With PBEsol, we obtain for NaHHfF₆ (space group No. 1) a bulk modulus of 16 GPa.
Calculations on VRu2Si (space group P4/mmm) with LDA yield a bulk modulus of 294 GPa.
Calculations on BaSr2Ga3 (space group P-1) with PBEsol yield a bulk modulus of 23 GPa.
Calculations on As₃PSe₆ (space group No. 6) with PET-OMat-S+D3(BJ) (machine-learned potential) yield a bulk modulus of 31 GPa.
Calculations on In₅NP₄ (space group No. 44) with GFN1-xTB (tight binding) yield a bulk modulus of 66 GPa.
With r2SCAN, we obtain for Sn2GeSi5 (space group Pm) a bulk modulus of 73 GPa.
Calculations on MoTi₃Si₂ (space group No. 42) with PBEsol yield a bulk modulus of 174 GPa.
Calculations on wurtzite beryllium sulfide with PET-OMAD-S (machine-learned potential) yield a bulk modulus of 92 GPa. In experiments on BeS (F-43m), the bulk modulus is 105 GPa.
With PBEsol, we obtain for lanthanum zirconate (space group No. 12) a bulk modulus of 99 GPa. Experimentally, La2Zr2O7 (pyrochlore, Fd-3m) has a bulk modulus of 171 GPa (298 K, value for fully dense material, ultrasonic pulse-echo).
Calculations on Sn₇Ge₄Si (space group No. 156) with PBEsol yield a bulk modulus of 50 GPa.
Calculations on CaAuCu (space group Imm2) with PET-OMAD-S (machine-learned potential) yield a bulk modulus of 73 GPa.
Calculations on ZrAg₂K₂Se₄ (space group No. 12) with PBEsol yield a bulk modulus of 37 GPa.
With MACE-MPA-0 (machine-learned potential), we obtain for ZrHfGe₂O₈ (space group No. 119) a bulk modulus of 194 GPa.
With PBEsol, we obtain for MgSrNI (space group No. 164) a bulk modulus of 56 GPa.
Calculations on SnSrTeO₆ (space group No. 149) with PBE0-1/3 yield a bulk modulus of 103 GPa.
Calculations on CdMgSSe (space group No. 123) with PET-MAD-S 1.6 (machine-learned potential) yield a bulk modulus of 72 GPa.
Calculations on GaCdSbTe (space group No. 160) with LDA yield a bulk modulus of 50 GPa.
With PET-OMat-S+D3(BJ) (machine-learned potential), we obtain for MgSiS3 (space group R-3) a bulk modulus of 87 GPa.
Calculations on Au₂SrBa₄S₈ (space group No. 139) with MACE-MPA-0 (machine-learned potential) yield a bulk modulus of 40 GPa.
Calculations on TaFe2Rh (space group I4/mmm) with r2SCAN yield a bulk modulus of 206 GPa.
With MACE-MPA-0 (machine-learned potential), we obtain for Ga₃AlGeSb₂Te (space group No. 8) a bulk modulus of 48 GPa.
Calculations on LiCsSeO₄ (space group No. 216) with PBEsol yield a bulk modulus of 36 GPa.
Calculations on RuCo2Ga3 (space group P4/mmm) with PBEsol yield a bulk modulus of 208 GPa.
Calculations on GaInSc₂N₄ (space group No. 166) with PBEsol yield a bulk modulus of 206 GPa.
Calculations on Co₇Mn (space group No. 225) with SevenNet-l3i5 (machine-learned potential) yield a bulk modulus of 153 GPa.
With HSEsol, we obtain for CsRb3Se2 (space group P-4m2) a bulk modulus of 16 GPa.
With PBEsol, we obtain for RbCsS (space group No. 131) a bulk modulus of 16 GPa.
Calculations on PbZnSn₄S₂Te₄ (space group No. 8) with r2SCAN yield a bulk modulus of 22 GPa.
Calculations on LaKGeF₆ (space group No. 143) with PET-MAD-S 1.6 (machine-learned potential) yield a bulk modulus of 42 GPa.
Calculations on SnCdAg₂SeS₃ (space group No. 6) with PBEsol yield a bulk modulus of 53 GPa.
Calculations on W₅Ta₃N₈ (space group No. 12) with PBEsol yield a bulk modulus of 390 GPa.
With PBEsol, we obtain for Pd₂Y₂O₅ (space group No. 84) a bulk modulus of 159 GPa.